Formula, Space group, Case, Method, Remark, Surface energy γ [J/m²]
tetragonal Al2EuGa2, I4/mmm, "(100) surface, 8.4 Å thin film", PBEsol, -, 1.06
LaNi2SbN, Cmcm, "(100) surface, 3.8 Å film", BLYP, -, 0.76
tetragonal AsSSc, P4/nmm, "(100) surface, 5.5 Å thin film", SCAN+rVV10, doubtful: it includes the strain energy of another functional's geometry, 1.41
monoclinic CoGe4NiRu2, Cm, "(010) surface, 3.7 Å thin film", PET-OMat-S (machine-learned potential), -, 1.34